DFT results

HSE06 hybrid DFT run on O interstitial near the interface of noncrystalline SiO₂ on noncrystalline InGaZnO₄ (model 2), within amorphous SiO₂, 0.4 Å off interface 2, attached to 2 O in charge state q = +2, to 1 Si and 2 Zn in charge state q = -2 (remark: one site in one model; this method missed its lab check; includes rebonding) finished: charge transition level above the a-InGaZnO₄ VBM for +1 → 0, at the fixed geometry of the initial charge state = 3.14 eV, Franck-Condon shift in the final state of the +1 → 0 charge transition = 1.85 eV, charge transition level above the a-InGaZnO₄ VBM for 0 → +1, at the fixed geometry of the initial charge state = 0.11 eV, Franck-Condon shift in the final state of the 0 → +1 charge transition = 1.18 eV, configuration-coordinate difference ΔQ between the +1 and 0 charge states = 5.6 amu^½ Å
HSE06 hybrid DFT run on interstitial O near the interface of amorphous Al2O3 on amorphous InGaZnO4, 0.5 Å into the amorphous InGaZnO4 from interface 2, bonded to 1 O + 1 Zn at charge +2, bonded to 1 Al + 2 In + 1 Zn at charge -2 (remark: one site in one model; a metastable level; includes a wider rearrangement of the stack; not converged with the cell's size; its depth differs with its charge; this method missed its lab check; includes rebonding) finished: charge transition level above the a-InGaZnO₄ VBM for -1 → -2, at the fixed geometry of the initial charge state = 3.04 eV, Franck-Condon shift in the final state of the -1 → -2 charge transition = 1.94 eV, configuration-coordinate difference ΔQ between the -1 and -2 charge states = 8.7 amu^½ Å